Computed values

## KGeF2Cl (P21/m), (010) surface, 5.9 Å film
HISS results
calculated direct gap Eg,dir: 5.614 eV

## KAsF₆(11-20) slab (R-3m, rhombohedral), 7.5-Å-thick slab
HSE06 hybrid DFT results
calculated direct gap Eg,dir: 8.390 eV

## Ag₃AsS₄(100) slab (I-42m, tetragonal), 8.4-Å-thick slab
HSE06 hybrid DFT results
calculated direct gap Eg,dir: 2.067 eV

## AgHgSI(010) slab (P2₁2₁2₁, orthorhombic), 11.3-Å-thick slab
r2SCAN+D4 results
calculated direct gap Eg,dir: 2.077 eV

## Nb₂O₃(10-11) slab (R-3, rhombohedral), 12.5-Å-thick slab
DFT (PBEsol) results
calculated direct gap Eg,dir: 0.406 eV

## PbSnSe2 (P4/nmm), (101) surface, 8.0 Å film
mBEEF results
calculated direct gap Eg,dir: 1.064 eV

## YScCSe (R3m, rhombohedral)
HSE06 hybrid DFT results
calculated direct gap Eg,dir: 1.246 eV
hole effective mass mh* harmonically averaged over directions: 0.421 m_0

## carbon nitride imide (HC₂N₃), (110) facet, 7.7-Å-thick slab
optB86b-vdW results
calculated direct gap Eg,dir: 3.411 eV